When hexagonal beryllium lanthanum antimonide (Be₃La₂Sb₄) (P6̄m2) is calculated with DFT (PBEsol), the formation energy per atom is -0.3 eV per atom. When hexagonal intermetallic WMoCo₆ (P6̄m2) (under 2.5 GPa) is calculated with DFT (PBEsol), the length of lattice vector a is 5.026 angstrom, the lattice parameter c is 4.024 angstrom, the D_calc is 11.95 g/cc and the mean distance to the closest neighbouring atom is 2.454 angstrom. We ran PW91 on HgZnSeTe (R3m) (-3% uniaxial strain along [0001], other dimensions held) and found that its ΔE vs. the undeformed cell is 7.487 meV per atom and its σ (uniaxial, tension positive) is -2.785 GPa. When tetragonal intermetallic TaNiAl₂ (I4/mmm) (under 1.5 GPa) is calculated with DFT (PBE), the DOS within ~0.2 eV of E_F is 0.804 states/eV per atom and the average Fermi velocity is 2.702 10⁵ m/s.